binary-encounter-Bethe (BEB) theory on G0W0 levels//ωB97X-D3(BJ) predicts that gaseous P(iPr)Cl2 (name: dichloro(isopropyl)phosphine) (remark: not checked against measurements) has a Maxwellian-averaged ionization rate coefficient at an electron temperature of 2 eV of 4.1e-16 m³/s, a Maxwellian-averaged ionization rate coefficient at an electron temperature of 3 eV of 3.6e-15 m³/s, a Maxwellian-averaged ionization rate coefficient at an electron temperature of 5 eV of 2.5e-14 m³/s and a Maxwellian-averaged ionization rate coefficient at an electron temperature of 10 eV of 1.3e-13 m³/s.
DD-r2SCAN predicts that As on O's site in monoclinic ZrO2 in P21/c (on the O site with 3 Zr neighbours at a mean 2.09 Å, net spin 1 μB at charge +6 and 0 μB at charge +5, in a metastable form at charge +6) (remark: it has rearranged away from the named sites; one charge is never the lowest (negative U); an unsure charge correction) has a ΔQ in the one-dimensional configuration coordinate diagram (+6/+5) of 2.40 amu^½ Å and a ΔR_max between charge states +6 and +5 of 0.16 Å.
r2SCAN+rVV10 gives the reaction O-Hf(NMe2)3* + OH → O-Hf(NMe2)2(OH)* + NMe2 (ligand's substitution by a radical; following O-H* + Hf(NMe2)4 → O-Hf(NMe2)3* + HNMe2; the grafted Hf is bonded to two O of the surface) on hydroxylated monoclinic HfO₂(1̄11) surface with terminal and bridging OH densities of 2.3 and 2.3 nm⁻², respectively (1.31 nm² surface cell) a zero-point vibrational energy (ZPVE) correction to the reaction energy between separated reactants and separated products of 0.12 eV.
RPBE//rev-vdW-DF2 gives Ti(CH3)Cl3 adsorbed on Al-terminated Al3Ti(110) precovered with 5.7 C2H5 per nm² (1.4 nm² cell) (remark: the same calculation in rev-vdW-DF2 missed its lab check on clean surfaces; an adsorbed state may be short-lived) an adsorption energy (negative values indicate binding) of 0.22 eV.
r2SCAN-D4/SMD//B3LYP-D4 gives Si–N bond cleavage by aqueous H₂F₃⁻ in the silicon nitride cluster model Si(NHSiH₃)₂(NH₂)-NHSiH₃ (3 extra explicit H2O, [etchant] = 1 M, associative pathway) (remark: this method missed its lab check; probably overstates the barrier, as another protonated group would leave first; ωB97M-V's Si-N barriers are far below those from measured etch rates) a ΔG‡(25 °C, largest rise from reactants or any earlier minimum) of 38.4 kJ mol⁻¹ and a base-10 logarithm of the per-bond Eyring rate in s⁻¹ at 25 °C and an etchant concentration of 1 mol L⁻¹ of 6.1.
optB86b-vdW predicts that a parallel bilayer of GaSe-type AlTe sliding from AbbA BccB to AbbA CaaC stacking (sites lettered from the bottom, anions in capitals) (remark: the same calculation in r2SCAN+rVV10 missed its lab check; sensitive to the choice of valence shells) has a Frenkel–Kontorova width of a shear-type domain wall of 3.95 nm.
r2SCAN on HSE06 geometries gives the hydrogen–lanthanum complex (Hᵢ–La_Zr) in tetragonal ZrSiO₄ in I4₁/amd (charge +2, spin 1, about C1 symmetry, nucleus: O with 1 Si at 1.64 Å and 1 Zr at 2.09 Å, 6.8 Å from the atom with the most spin) (remark: the defect's images may have set the spin's place; in a test radical the isotropic part was over 25% off the all-electron value) a ¹⁷O isotropic hyperfine coupling constant of -42.7 MHz and a ¹⁷O anisotropic HFCC A_aniso (A∥ = A_iso + 2A_aniso) of -38.7 MHz.
PBE0-D3(BJ) on r2SCAN+rVV10 geometries predicts that the reaction Si-O + HCl → Si-Cl + H-O of one molecule with one Si-O bond in densified non-crystalline SiO₂ (for one 1.65 Å Si–O bond selected for low product energy, attacked Si coordinated by 4 O, leaving O by 2 Si, Si–O–Si angle 123°) (remark: the same calculation in r2SCAN+rVV10 missed its lab check on reaction energies; the glass is a bond-switching model) has a ΔE_r with respect to the isolated gas molecule and the empty glass host (exothermic if < 0) of -0.33 eV.
r2SCAN ΔSCF gives an O atom (of a hydroxyl; neighbours In at 2.15 Å (which has 5 O), In at 2.18 Å (7 O), In at 2.32 Å (5 O); H at 1.006 Å; 1.01 Å from the defect) at interstitial H (charge -1; as a hydroxyl; nearest metals Ga at 2.4 Å, In at 2.5 Å, In at 2.7 Å, In at 2.7 Å and In at 2.8 Å) in amorphous In-Ga-O with In:Ga = 2:1 (remark: a learned potential made the glass; metals trap two of the electrons, and in HSE06 such forms are almost never as stable as charge +1; without the cell's charged background, about 0.2 eV higher per unit of positive charge) an O 1s core-level binding energy shift relative to the O average in the defect-free film of 0.65 eV.
DFT-r2SCAN predicts that tantalum-site hafnium (Hf_Ta) in hexagonal TaN in P6̄m2 has a Bader charge on Hf of 1.84 e, a magnetic moment on the Hf atom of 0 μ_B, a relaxation volume of 2.3 Å3, a d_min(Hf-N) of 2.26 Å and a d_min(Hf-Ta) of 2.89 Å.
rev-vdW-DF2//r2SCAN+rVV10 predicts that pyridine adsorbed on bare diamond(100), with symmetric dimers (2×1) (coverage 0.99 × 10¹⁴ cm⁻², molecular state) (remark: the same calculation in r2SCAN+rVV10 missed its lab check) has an E_ads (negative for stable adsorption) of -5.57 eV.
HSE06 on r2SCAN geometries predicts that an excess Co atom in non-crystalline GeO₂ (mean of per-cell minimum-energy sites) (remark: not checked against measurements; a learned potential made the glass) has a trap level E_t − E_v (2+/0) of 3.16 eV.